First-principles data

According to ωB97X-D3(BJ), the gas-phase reaction WCl5 + Si(OH)(NH2)3 → W(OSi(NH2)3)Cl4 + HCl (second reactant: a molecular model of a silanol on nitride; surface modeled: silicon nitride) (remark: the new group bends back onto the metal, which a surface may not allow) has a W–O internuclear separation for the new bond in the first-listed product of 1.86 Å, a W-O Mayer BO (bond formed, product 1) of 1.15 and a Hirshfeld charge q(W) in the first product of 0.55 e.
At the ωB97X-D3(BJ) level, gaseous WO2(NEt2)2 (name: bis(diethylamido)dioxotungsten) shows a distance between the central W atom and a coordinating O atom of 1.717 Å, a distance between the central W atom and a coordinating N atom of 1.935 Å, an angle subtended at W by two N atoms of 109 degrees, a smallest ∠(N–W–O) of 107 degrees, a max. bond angle N-W-O of 109 degrees and an angle subtended at W by two O atoms of 115 degrees.